DFT results

CsNaCdO2 [C2/m, No. 12] / r2SCAN meta-GGA / lattice parameter a 12.21 Å / b-axis length 3.909 Å / length of lattice vector c 8.318 Å / calculated density 5.119 g cm⁻³ / mean nearest-neighbor separation 2.334 Å / cell angle beta (conventional cell) 100.9 degrees
Ti8In [I4/mmm, No. 139] / r2SCAN meta-GGA / lattice parameter a 8.941 Å / length of lattice vector c 3.988 Å / calculated density 5.186 g cm⁻³ / mean nearest-neighbor separation 2.842 Å